DFT results

| Crystal | System | Method | Remark | Result |
|---|---|---|---|---|
| hydroxylated anatase TiO2 (001) facet with 4.7 singly coordinated OH groups per nm² | surface Ti atom (bonded to 5 O, and to F of the adsorbate; 1.6 Å below the adsorbate-free surface's top heavy atom) beside intact adsorbed XeF2, adsorbate coverage of 0.78 per nm² | PBEsol ΔSCF on r2SCAN+rVV10 geometries | its lab check passed, but had no case like this; the real surface's full reconstruction is left out; at best metastable, as a reacted form is lower; less sure for a transition metal in a compound | core-level Ti 2p3/2 binding-energy shift (relative to the substrate's own line) -0.04 eV |
| bare, unpassivated (100) TiN | Ti atom (in C9H21O3Ti; bonded to 3 O, and to N of the surface) of the adsorbed product of the step Ti(OiPr)4 → Ti(OiPr)3* + OiPr*, adsorbate coverage of 0.86 per nm² | PBEsol ΔSCF on r2SCAN+rVV10 geometries | not checked against measurements; not fully relaxed in its magnetic state; the product may have lower forms; less sure for a transition metal in a compound | core-level Ti 2p3/2 binding-energy shift (relative to Ti bonded to 4 O in gaseous Ti(OiPr)4, after adding the adsorbate-free surface's work function) -4.27 eV |
| clean C54-TiSi2(001) | surface Ti atom (bonded to 8 Si, and to Cl of the adsorbate; 0.1 Å above the adsorbate-free surface's top heavy atom; one of 3 alike) beside reacted InCl3 (split into In (on Si) and 3 × Cl (on Ti)), adsorbate coverage of 0.64 per nm² | RPBE ΔSCF on r2SCAN+rVV10 geometries | its lab check passed, but had no case like this; the thin slab distorts; the surface is metastable, as it has a lower form; other products may be lower | core-level Ti 2p3/2 binding-energy shift (relative to the substrate's own line) 0.81 eV |